Task: estimate the r2SCAN+D3(BJ)-ATM result for chalcopyrite CGSe.
Answer: theoretical maximum gap around the Fermi energy 0.566 eV and theoretical highest occupied to lowest unoccupied eigenvalue gap 0.566 eV
When CuGaSe2 (I-42d) is measured, the band gap is 1.7 eV (chalcopyrite, 298 K).

Q: What does HSE06 hybrid DFT give for Pb-site Sb (SbPb) (site 2 of 3) in Pb3TiO5 in P2_1, monoclinic (substituted fraction x = 1/12)?
A: The theoretical maximum gap around the Fermi energy is 3.156 eV and the theoretical highest occupied to lowest unoccupied eigenvalue gap is 0.000 eV.